AgCuPdSn [Pm] was studied in PET-OMat-S (machine-learned potential), where its elastic Debye temperature θ_D equals 207.1 K.

Within PET-OMat-S (machine-learned potential), HfZrCo₄ [F4̄3m] (m/n superlattice, m = 1, n = 1) is found to have an elastic Debye temperature θ_D of 367.2 K.

Within r2SCAN meta-GGA, CuAu-ordered Ga2SbAs [P-4m2] (1 + 1 superlattice) is found to have an elastic Debye temperature θ_D of 302.4 K.

Mg₂CdZnSe₂S₂ [C2/m] (m/n superlattice, m = 2, n = 2) was studied in MACE-MPA-0+D3(BJ) (machine-learned potential), where its elastic Debye temperature θ_D equals 357.2 K.

Within PET-OMat-S+D3(BJ) (machine-learned potential), MgSn₂I₃Br₃ [P31m] (m/n superlattice, m = 1, n = 1) is found to have an elastic Debye temperature θ_D of 144.3 K.

NaAuO [Cmme] was studied in DFT (PBEsol), where its elastic Debye temperature θ_D equals 122.3 K.

Within MACE-MPA-0 (machine-learned potential), Sb₃AlAs₂P₂ [Pmm2] (m/n superlattice, m = 1, n = 1) is found to have an elastic Debye temperature θ_D of 181.5 K.

EuSrAgAuAs₂ [P3m1] (m/n superlattice, m = 1, n = 1) was studied in PET-OMat-S (machine-learned potential), where its elastic Debye temperature θ_D equals 218.1 K.

GaSbSe₃ [Cc] was studied in MACE-MPA-0 (machine-learned potential), where its elastic Debye temperature θ_D equals 146.8 K.

Within DFT (PBEsol), NaAgCl2 [P4/mmm] (1 + 1 superlattice) is found to have an elastic Debye temperature θ_D of 220.7 K.

Within PET-OMAD-S (machine-learned potential), ZrNbN₂ [C2/m] is found to have an elastic Debye temperature θ_D of 625.4 K.

Within PET-OMat-S (machine-learned potential), CsRbSnCl₆ [F4̄3m] (m/n superlattice, m = 1, n = 1) is found to have an elastic Debye temperature θ_D of 127.3 K.

Within MACE-MPA-0 (machine-learned potential), Si₃Ge₃Sn₂ [Pc] (m/n superlattice, m = 2, n = 2) is found to have an elastic Debye temperature θ_D of 300.1 K.

Within PET-OMat-S (machine-learned potential), HfZrNbNiSi₄ [Pm] (m/n superlattice, m = 1, n = 1) is found to have an elastic Debye temperature θ_D of 397.4 K.

Cu2RhNiAl4 [Pmm2] was studied in PET-OMat-S (machine-learned potential), where its elastic Debye temperature θ_D equals 402.2 K.

Within PET-OMat-S (machine-learned potential), MnFeNi₂ [I4/mmm] is found to have an elastic Debye temperature θ_D of 426.3 K.